First-principles data

Formula & Case & Functional & ¹⁴N nuclear quadrupole coupling constant [MHz] & Spin density integrated over the atom's Voronoi cell [electrons] \\
\hline
aluminum nitride & aluminum-site rhenium, charge +3, spin 1/2, about Cs symmetry, nucleus: N with 1 Re at 1.88 Å and 3 Al at 1.99 to 2.01 Å, 1.88 Å from the atom with the most spin & r2SCAN on HSE06 geometries & -1.28 & 0.079 \\